1. Cd3In2GeO8 (Cm): revPBE+D3(BJ) (remark: doubtful: it includes the strain energy of another functional's geometry) heat of formation -1.29 eV per atom
2. VS2 (vanadium disulfide) (Pbcn, No. 60): DFT-r2SCAN (remark: doubtful: it includes the strain energy of another functional's geometry) heat of formation -0.92 eV per atom
3. 3R-CaSi2 (R-3m), started as R-3m (form 1): PET-MAD-S 1.6 (machine-learned potential) heat of formation -0.42 eV per atom; vs experiment: CaSi2 (C12, R-3m): formation enthalpy = -151 kJ/mol (298 K)
4. CaPbZr2O6 (P4/mmm, No. 123): DFT-PBEsol heat of formation -2.86 eV per atom
5. ZrAg2 (I4/mmm, No. 139): DFT-PBE heat of formation -0.07 eV per atom
6. GeVN2F2 (Pm, No. 6): DFT-PBEsol heat of formation -1.26 eV per atom
7. NiAl2B6 (C2/m, No. 12): PW91 (remark: doubtful: it includes the strain energy of another functional's geometry) heat of formation -0.05 eV per atom
8. GaAlNSb (Pmm2): DFT (LDA) (remark: doubtful: it includes the strain energy of another functional's geometry) heat of formation -0.27 eV per atom